Simulation summary

When the initial uptake of HfCl4 after the inhibitor (dimethylamino)trimethylsilane (100 Pa; a layer with a one-molecule gap in each cell wherever it stays) on clean Cu(111) compared with amorphous Ta2O5 with an OH density of 4.7 nm⁻² (10 Pa precursor partial pressure) is calculated with transition-state theory on r²SCAN+rVV10 (no better than guessing on published processes) (remark: this method missed its lab check on sticking probabilities; first steps on ideal surfaces, not a film's selectivity; one patch of a glass that a learned potential made; the limits are for a further step that takes 1 s or no time; the slab has a lower form; this approach missed its lab check on selectivity), the lower bound on log10 of the ratio of uptake rates, Cu(111) to Ta2O5, at 150 °C is 3.2 and the upper end of the range of log10(rate on Cu(111) / rate on Ta2O5) for uptake at 150 °C is 6.2.